PBEsol gives a Si-for-Zn substitution in chalcopyrite zinc germanium arsenide (#122) (1 in every 16 substituted) a computed electronic gap between occupied and empty levels of 0.000 eV.
r2SCAN+D4 gives rhombohedral ZnSb2Te (#160) a computed electronic gap between occupied and empty levels of 0.086 eV.
GW (G0W0 from HSE06) predicts that a Hg-for-Li substitution in hexagonal RbLiCrO4 (#173) (1 in every 6 substituted) has a computed electronic gap between occupied and empty levels of 2.626 eV.
PBEsol gives a Bi-for-Se substitution (3-fold site) in γ-Sr2GeSe4 (1 in every 16 substituted) a computed electronic gap between occupied and empty levels of 0.234 eV.
DD-PBE0 predicts that a neutral vacant Ti site in monoclinic TiAl2Cl8 (#15) (supercell size: 44 atoms) has a computed electronic gap between occupied and empty levels of 2.017 eV, a net spin magnetic moment per cell of 4 μB and a maximum site-projected spin moment of 1.641 μB.
r2SCAN+rVV10 predicts that a Zn-for-Ag substitution in monoclinic Ag2HgGeSe2Te2 (#5) (1 in every 8 substituted) has a computed electronic gap between occupied and empty levels of 0.000 eV.
r²SCAN gives a neutral vacant O site (next to 2 Fe and 2 Ti) in ferropseudobrookite (iron dititanate) (supercell size: 48 atoms) a computed electronic gap between occupied and empty levels of 0.107 eV.
HSE06 predicts that neutral Te on the Ge site (site 1 of 3) in monoclinic ordered Sn0.5Ge0.5Te (#5) (supercell size: 36 atoms) has a computed electronic gap between occupied and empty levels of 0.000 eV.
PBEsol predicts that rhombohedral ordered Sc0.875Al0.125N (#166) has a computed electronic gap between occupied and empty levels of 0.000 eV.
vdW-DF3-opt2 predicts that trigonal In2GaPAs2 (#156) has a computed electronic gap between occupied and empty levels of 0.000 eV.
r²SCAN predicts that Ge substituting for In in InAlBi2 (I-42d) (1 in 8) has a computed electronic gap between occupied and empty levels of 0.000 eV.
HSE06 predicts that an Ag-for-Hg substitution in hexagonal HgP2 (#194) (25% Ag doping) has a computed electronic gap between occupied and empty levels of 0.000 eV.